Relaxed structures from a DFT study of cleavage through a sheet of interstitial He in the (111) plane of Rh (Fm-3m); 4.0 He per nm² or 1 per 4 primitive cells of the plane, neutral cell, cut between atomic planes 2.19 Å apart

They can include metastable forms, forms that only their symmetry keeps from distorting, and reference structures, such as a clean host or a free molecule. Many lattices were held, and may come from another functional. Learned potentials proposed many of the starting structures, and made any amorphous part.

A slab (1 He and 28 Rh atoms), relaxed in r2SCAN with the first 4 atoms held:
29
Lattice="5.3743 0 0 2.6871 4.6543 0 0 0 25.7" pbc="T T F"
Rh 1.344 0.776 12.832
Rh 4.031 0.776 12.832
Rh 2.687 3.103 12.832
Rh 5.374 3.103 12.832
Rh 1.345 0.778 6.299
Rh 4.032 0.776 6.299
Rh 2.688 3.106 6.298
Rh 5.374 3.105 6.299
Rh 2.688 1.553 8.445
Rh 5.375 1.553 8.445
Rh 4.032 3.881 8.445
Rh 6.718 3.88 8.444
Rh 0.001 0.002 10.619
Rh 2.688 0.001 10.618
Rh 1.345 2.329 10.618
Rh 4.032 2.328 10.619
Rh 2.689 1.552 15.046
Rh 5.376 1.552 15.045
Rh 4.033 3.879 15.046
Rh 6.72 3.879 15.046
Rh 0.001 0 17.219
Rh 2.689 0.001 17.219
Rh 1.346 2.328 17.219
Rh 4.033 2.327 17.22
Rh 1.345 0.777 19.365
Rh 4.033 0.778 19.365
Rh 2.689 3.103 19.365
Rh 5.376 3.102 19.365
He 2.278 0.828 24.947

A periodic cell of the crystal with a sheet of the guest (1 He and 28 Rh atoms), relaxed in r2SCAN:
29
Lattice="5.3743 0 0 2.6871 4.6543 0 -2.6871 -1.5514 15.636" pbc="T T T"
Rh 1.347 0.756 1.116
Rh 2.704 3.067 1.167
Rh 5.366 3.069 1.163
Rh 4.032 0.822 1.42
Rh 2.67 1.563 3.449
Rh 4.035 3.882 3.361
Rh 6.723 3.865 3.448
Rh 5.4 1.563 3.45
Rh 0.01 -0.004 5.617
Rh 2.687 -0.004 5.616
Rh 1.348 2.327 5.64
Rh 4.035 2.326 5.623
Rh 1.348 0.76 7.823
Rh 4.036 0.765 7.824
Rh 2.694 3.096 7.823
Rh 5.376 3.096 7.823
Rh -1.339 -0.783 10.02
Rh 1.348 -0.785 10.03
Rh 0.005 1.538 10.023
Rh 2.691 1.538 10.022
Rh 0.006 -0.005 12.237
Rh 2.691 -0.004 12.234
Rh 1.349 2.303 12.189
Rh 4.035 2.309 12.207
Rh 5.472 3.049 14.331
Rh 2.602 3.051 14.338
Rh 1.349 0.745 14.494
Rh 4.036 0.734 14.509
He 1.372 -1.533 15.522
